{"formula": "(2×1)-reconstructed Si(100) carrying one H on every dimer atom and 5.1 adsorbed HCl/nm²", "case": "removal of one surface atom as SiCl4(g), simulation cell with a 1.18 nm² cross-section parallel to the surface", "xc": "r2SCAN+rVV10", "remark": "not checked against measurements; a rebuilt layer, which a real surface needn't reach; an upper bound", "removal energy (at the easiest site found, with any ligands taken from the surface) [eV]": 2.51}